First-principles data

| Compound | Symmetry | System | expt. | Method | Remark | Result |
|---|---|---|---|---|---|---|
| PoSe3 | Im-3m | (001) surface, 8.8 Å film | - | DFT-r2SCAN | - | mean distance to the nearest neighbour 2.752 Å; distance between the film's outermost nuclei 5.806 Å; shortest distance between two atoms 2.645 Å |
| hexagonal InAuZr | P63/mmc, No. 194 | (11-20)-oriented surface, 9.6 Å film | - | r2SCAN+SOC | - | density of states within about 0.2 eV of the Fermi level 0.530 states/eV per atom |
| BaSiO3 | R-3m | - | - | DFT-HSE06 | - | mean electron effective mass 0.41 electron masses |
| tetragonal Al2CuRh2FeTi2 | P-4m2, No. 115 | neutral Fe on the Cu site, 32-atom cell, from the pure elements | - | DFT-r2SCAN | - | formation energy -0.14 eV |
| tetragonal Sn2Ir2Ca | P4/nmm, No. 129 | (110)-oriented surface, 4.4 Å film | - | DFT-r2SCAN | - | work function 3.84 eV |
| tetragonal RuMnCaSi2 | I-4m2, No. 119 | - | - | DFT-PBEsol | - | elastic constant C13 83.56 GPa; elastic constant C33 189.3 GPa; elastic constant C44 74.01 GPa; largest spin moment on one atom 2.386 μB; Poisson's ratio (Hill average) 0.272; longitudinal speed of sound in a polycrystal 6.309 km/s |
| rock-salt InP | Fm-3m, No. 225 | - | - | optB88-vdW | - | density of states within about 0.4 eV of the Fermi level 0.527 states/eV per atom |
| orthorhombic PbKF2Br | Cmcm, No. 63 | (100)-oriented surface, 11.9 Å film | - | HISS | - | calculated smallest direct gap 5.479 eV |
| rock-salt CaO | Fm-3m | Sc substituting for Ca, 1 in 16 | - | DFT (LDA) | doubtful | net spin moment of the cell 0.359 μB; largest spin moment on one atom 0.071 μB |
| rutile VO2 | P42/mnm, No. 136 | (101)-oriented surface, 4.8 Å film | bulk VO2 (monoclinic): band gap 0.6 eV (semiconducting phase, approximate value) | HSE03 | doubtful | calculated band gap 1.16 eV |
| V3Fe2 | P4/mmm | (101) surface, 11.2 Å film | - | DFT-r2SCAN | doubtful | work function 4.05 eV |
| orthorhombic Na2KP | Pmmn, No. 59 | - | - | evGW0@r2SCAN | - | calculated band gap 1.09 eV |
| trigonal TaZrSe2Te2 | P-3m1, No. 164 | neutral native Te interstitial, 24-atom cell, from the pure elements | - | rev-vdW-DF2 | doubtful: it includes the strain energy of another functional's geometry | formation energy 2.09 eV |
| W3MoS5Te3 | Cm | neutral W-on-Te antisite (site 3 of 3), 24-atom cell | - | r2SCAN+D3(BJ) | doubtful: the moment doesn't fit the electron count, so bands are partly filled on this k-mesh | net spin moment of the cell 0.797 μB; largest spin moment on one atom 0.426 μB |
| Co3Ni | R-3m | (11-20) surface, 6.1 Å film | - | DFT-r2SCAN | - | mean distance to the nearest neighbour 2.357 Å; distance between the film's outermost nuclei 4.717 Å; shortest distance between two atoms 2.326 Å |
| rhombohedral LiN3 | R-3m, No. 166 | (11-20)-oriented surface, 4.9 Å film | - | DFT-r2SCAN | - | mean distance to the nearest neighbour 1.390 Å; distance between the film's outermost nuclei 3.325 Å; shortest distance between two atoms 1.174 Å |
| rhombohedral NaHS | R3m, No. 160 | substitutional Sb impurity at the S site, 1 in 12 | - | vdW-DF-C09 | - | net spin moment of the cell 1 μB; largest spin moment on one atom 0.553 μB |
| orthorhombic SnNiCoSb | Pmma, No. 51 | - | - | DFT-HSE06 | - | density of states within about 0.4 eV of the Fermi level 0.332 states/eV per atom; highest zone-centre vibration of the computed cell 290.5 cm⁻¹ |
| tetragonal Pt2Si | I4/mmm, No. 139 | substitutional Ag impurity at the Si site, 1 in 8 | - | WC | doubtful: it includes the strain energy of another functional's geometry | substitution energy 3.39 eV |
| monoclinic Cu11Sb3 | Pm, No. 6 | neutral Cu on the Sb site (site 1 of 3), 28-atom cell | - | DFT-r2SCAN | - | mean outward shift of the defect site's first shell of neighbours -0.130 Å; largest shift of a host atom 0.184 Å |
| tetragonal GaIn2Zr | I4/mmm, No. 139 | - | - | DFT-PBEsol | without LO-TO splitting | highest zone-center phonon frequency 192 cm⁻¹ |
| InGa4P5 | R3m | - | - | DFT (LDA) | - | mean electron effective mass 0.08 electron masses |
| Mg4LaZn | Pmma | neutral Zn vacancy, 24-atom cell, from the pure elements | - | PET-OMAD-S (machine-learned potential) | - | formation energy 0.65 eV |
| rhombohedral Ga3Ag3Mg | R-3m, No. 166 | (10-11)-oriented surface, 12.6 Å film | - | DFT-r2SCAN | - | calculated band gap 0.00 eV |
| tetragonal In2Ir | I4/mcm, No. 140 | (101)-oriented surface, 10.7 Å film | - | r2SCAN+rVV10 | - | work function 4.44 eV |
| tetragonal CoMn8 | I4/mmm, No. 139 | - | - | HSEsol | not the ground state; doubtful: the cells may be in different spin or electronic states, so their differences needn't come from the stated change | density of states within about 0.2 eV of the Fermi level 0.794 states/eV per atom |
| cubic InMn4Hf | F-43m, No. 216 | - | - | DFT-HSE06 | - | density of states within about 0.4 eV of the Fermi level 0.371 states/eV per atom; spin polarisation near the Fermi level 11.50 %; largest spin moment on one atom 3.548 μB |
| tetragonal Ga2AgPt2 | P4/mbm, No. 127 | - | - | rev-vdW-DF2 | - | density of states within about 0.4 eV of the Fermi level 0.234 states/eV per atom |
| cubic Fe4NbTi | F-43m, No. 216 | neutral Nb on the Ti site, 24-atom cell | - | DFT-r2SCAN | doubtful | density of states within about 0.4 eV of the Fermi level 0.887 states/eV per atom; spin polarisation near the Fermi level 10.45 %; net spin moment of the cell 31.22 μB; largest spin moment on one atom 2.477 μB |
| Cs2As3 | Fmmm | Sn substituting for As (site 2 of 2), 1 in 18 | - | DFT (LDA) | doubtful: the moment doesn't fit the electron count, so bands are partly filled on this k-mesh | net spin moment of the cell 0.559 μB; largest spin moment on one atom 0.198 μB |
| orthorhombic VTiO4 | Pca21, No. 29 | substitutional Al impurity at the vanadium site, 1 in 8 | - | DFT-HSE06 | - | mean distance from the doped site to its 6 nearest neighbours 1.906 Å |
| rhombohedral AgAu2PdBa6 | R3, No. 146 | neutral Au-site vacancy (next to 6 Ba and 1 Pd), 30-atom cell | - | BEEF-vdW | - | density of states within about 0.4 eV of the Fermi level 0.780 states/eV per atom |